DFT results

Within r2SCAN+U, RbFeF₅ in P4/m is found to have a magnetic moment of 0.0 μB/atom.
Within r2SCAN, mercury in P6₃/mmc is found to have a magnetic moment of 0.0 μB/atom.
WCuB in Cmcm was studied in PBE, where its magnetic moment equals 0.0 μB/atom.
Within r2SCAN, NiMnSe₂ in R3m is found to have a magnetic moment of 0.8 μB/atom.
Within r2SCAN, Li₂SnSe₃ in Cc is found to have a magnetic moment of 0.0 μB/atom.
Cs3GaPb4 in Cmcm was studied in r2SCAN, where its magnetic moment equals 0.0 μB/atom.
Within r2SCAN, Co₂GaS₃Cl in Cm is found to have a magnetic moment of 0.0 μB/atom.
Within PBE, lithium iron arsenide in P4/nmm is found to have a magnetic moment of 0.0 μB/atom.